Calculated properties

At the HSE06-D3(BJ)//r2SCAN+rVV10 level, the etch step *Al + *OH + HF(g) → *Al-F + H2O(g) (HF turning OH into H2O; once the site has reacted with 1 HF) on α-Al$_{2}$O$_{3}$ (1$\bar{1}$02) surface without adsorbates (periodic slab with a lateral area of 1.22 nm²) (remark: not checked against measurements; a better way to the gas may need less) shows a desorption energy of the gaseous product of 2.42 eV.
At the r2SCAN+rVV10 level, the etch step *NH2 + *NH → *N + NH3(g) (NH3 forming from NH2 and a neighbouring NH; once the site has reacted with 3 HBr) on β-Si$_{3}$N$_{4}$(0001) surface without terminating groups (periodic slab with a lateral area of 1.50 nm²) (remark: not checked against measurements; the surface is metastable, as it has a lower form) shows a desorption energy of the gaseous product of 2.11 eV.
According to HSE06-D3(BJ)//r2SCAN+rVV10 with a CCSD(T) cluster correction, the reaction O-AlMe2* + H2O2 → O-AlMe(OOH)* + CH4 (co-reactant's ligand exchange; following O-H* + AlMe3 → O-AlMe2* + CH4; the grafted Al is bonded to one O and one OH of the surface) on α-cristobalite SiO2(101) with 4.9 single silanols per nm² (1.63 nm² cell) (remark: not checked against measurements; includes a rearrangement after desorption) has a desorption energy of the gaseous product of -0.21 eV.
According to RPBE//r2SCAN+rVV10, the etch step (*Si)SiCl3 + *Si-Cl → *Si-*Si + SiCl4(g), where the two that stay were already bonded before the step (SiCl4 leaving, with a neighbour's Cl; once the site has reacted with 2 Cl2; Ge in place of one of the site's Si neighbours) on Si(100)-(2×1), with one Cl on each dimer atom (1.18 nm² cell) (remark: r2SCAN+rVV10 missed its lab check on desorption; a better way to the gas may need less; a ligand bridges two atoms, which the equation doesn't show; includes the strain of a crowded layer; other bonds change too) has a desorption energy of the gaseous product of -0.19 eV.